Crystal; Symmetry; Case; Functional; Remark; Result
rhombohedral AlPt6Zn8; R-3; -; optPBE-vdW; -; average DOS within approximately ±0.4 eV of the Fermi level 0.372 states/eV per atom
tetragonal Pt12VZn3; P4/mmm; -; WC; doubtful: it includes the strain energy of another functional's geometry; formation energy -0.39 eV atom⁻¹
tetragonal Au2Ca2La(100) slab; P4/mbm; 11.8 Å thick film; HSE06; -; calculated energy band gap 0.00 eV
tetragonal Co8W(001) slab; I4/mmm; 3.5 Å thick film; PBEsol; -; "average DOS within approximately ±0.2 eV of the Fermi level 1.496 states/eV per atom; spin polarization ratio near the Fermi energy -50.69 %; maximum site-projected spin moment 1.420 μB"
Sc5MnCu4; P4/mmm; -; HISS; -; net magnetization 0.40 Bohr magnetons per atom
hexagonal Ba2Mg6Si3; P-62m; -; SCAN+rVV10; doubtful: it includes the strain energy of another functional's geometry; formation energy -0.27 eV atom⁻¹
Hf2S3Se; -; two-dimensional crystal; HSE06; -; E_vac − E_CBM 5.00 eV
X1-gadolinium orthosilicate; -; -; PBEsol; -; maximum site-projected spin moment 6.872 μB